Simulation summary

Calculations on SrEuAuSb (F-43m) with r²SCAN+rVV10 yield an effective density of valence states at 300 K of 5.6e+19 per cm³, a distance to the next valence band of its spin of 0.28 eV and a distance to the valence top of the other spin of 0.50 eV.
Calculations on KCoVCl6 (C2) with r²SCAN+U+rVV10 yield an effective density of valence states at 300 K of 1.6e+20 per cm³, a distance to the next valence band of its spin of 0.05 eV and a distance to the valence top of the other spin of 0.54 eV.
Calculations on rhombohedral Na3LiU3S8 (R-3m) with DFT-r2SCAN yield an effective density of valence states at 300 K of 4.6e+20 per cm³, a distance to the next valence band of its spin of 0.00 eV and a distance to the valence top of the other spin of 1.27 eV.
With r²SCAN+U, we obtain for trigonal NaCrVCl6 (P-31c) an effective density of valence states at 300 K of 2.5e+21 per cm³, a distance to the next valence band of its spin of 0.00 eV and a distance to the valence top of the other spin of 2.16 eV.
With r²SCAN+U, we obtain for monoclinic BaCuCrF7 (Cc) an effective density of valence states at 300 K of 9e+20 per cm³, a distance to the next valence band of its spin of 0.12 eV and a distance to the valence top of the other spin of 0.71 eV.
Calculations on monoclinic CdMnH2Cl8 (C2/m) with r²SCAN+U+rVV10 yield an effective density of valence states at 300 K of 5.1e+20 per cm³, a distance to the next valence band of its spin of 0.01 eV and a distance to the valence top of the other spin of 0.03 eV.
With DFT-r2SCAN, we obtain for cubic Cs2MnFe(CN)6 (Fm-3m) an effective density of valence states at 300 K of 1.5e+21 per cm³, a distance to the next valence band of its spin of 0.00 eV and a distance to the valence top of the other spin of 0.84 eV.
With DFT-r2SCAN, we obtain for rhombohedral Rb2AlPu3O12 (R-3m) an effective density of valence states at 300 K of 1.2e+21 per cm³, a distance to the next valence band of its spin of 0.00 eV and a distance to the valence top of the other spin of 0.58 eV.
Calculations on rhombohedral Sr6InCr(BO3)6 (R-3) with r²SCAN+U yield an effective density of valence states at 300 K of 1.1e+21 per cm³, a distance to the next valence band of its spin of 0.00 eV and a distance to the valence top of the other spin of 0.51 eV.
With r²SCAN+U+rVV10, we obtain for monoclinic HgTi2I6 (C2/m) an effective density of valence states at 300 K of 7.4e+18 per cm³, a distance to the next valence band of its spin of 0.53 eV and a distance to the valence top of the other spin of 0.02 eV.
With DFT-r2SCAN, we obtain for monoclinic K2Cr2PuS6 (C2/m) an effective density of valence states at 300 K of 2.8e+20 per cm³, a distance to the next valence band of its spin of 0.14 eV and a distance to the valence top of the other spin of 0.67 eV.
Calculations on monoclinic Ni4AmO8 (C2/m) with r²SCAN+U yield an effective density of valence states at 300 K of 5.3e+19 per cm³, a distance to the next valence band of its spin of 0.08 eV and a distance to the valence top of the other spin of 1.15 eV.